Simulation summary

crystal & symmetry & system & theory & remark & result \\
\hline
ZnPbF6 & R-3 & (10-10) surface, 4.6 Å film & GGA-PBEsol & - & ionization energy 8.52 eV \\
TaPt$_{2}$Se$_{3}$Te$_{3}$(010) slab & Cm, monoclinic & 7.7-Å-thick slab & HSE & - & calculated smallest direct gap 0.459 eV \\
Sr$_{2}$IrPt$_{3}$Al$_{4}$ & P$\bar{4}$m2, tetragonal & neutral strontium-site vacancy, 30-atom supercell, referenced to the pure elements & r²SCAN & - & formation energy 3.27 eV \\
Sr$_{3}$AgIn & Cmcm, orthorhombic & - & PET-MAD-S 1.6 (machine-learned potential) & - & volume 36.7 Å³ per atom \\
AgZnAlSe$_{3}$ & P1, triclinic & - & r²SCAN & - & shear modulus (Hill average) 21.85 GPa; Young's modulus (Hill average) 58.50 GPa; Poisson's ratio (Hill average) 0.339; longitudinal speed of sound in a polycrystal 4.218 km/s; transverse speed of sound in a polycrystal 2.083 km/s; elastic Debye temperature 241.3 K \\
MgCd4Te5 & R3m & - & SG4 & doubtful: it includes the strain energy of another functional's geometry & formation energy -0.41 eV per atom \\
LaRh2Si2N & I4/mmm & (100) surface, 6.0 Å film & HSE & doubtful: it includes the strain energy of another functional's geometry & surface energy 1.92 J/m² \\
ScZrRh$_{6}$ & P4/mmm, tetragonal & neutral scandium-site vacancy, 32-atom simulation cell & r²SCAN & - & mean outward shift of the defect site's first shell of neighbours -0.089 Å; largest shift of a host atom 0.103 Å \\
In$_{2}$V$_{2}$O$_{7}$(110) slab & C2/m, monoclinic & 10.3-Å-thick slab & GGA-PBEsol & - & surface energy 0.77 J/m² \\
Sc$_{4}$Ru$_{3}$Fe(100) slab & I4/mmm, tetragonal & 11.2-Å-thick slab & r²SCAN & - & surface energy 1.90 J/m² \\
Mo$_{2}$Al & P$\bar{3}$m1, trigonal & neutral antisite aluminum on the molybdenum sublattice, 27-atom simulation cell & r²SCAN+SOC & - & density of states within about 0.4 eV of the Fermi level 0.455 states/eV per atom \\
VCr$_{8}$(100) slab & I4/mmm, tetragonal & 4.2-Å-thick slab & r²SCAN & doubtful: the cells may be in different spin or electronic states, so their differences needn't come from the stated change & density of states within about 0.2 eV of the Fermi level 0.750 states/eV per atom \\